First-principles data

We ran DFT (PBE) on ordered Mo0.25W0.75Si2 (C2/m) and found that its volume is 13.7 Å³ per atom.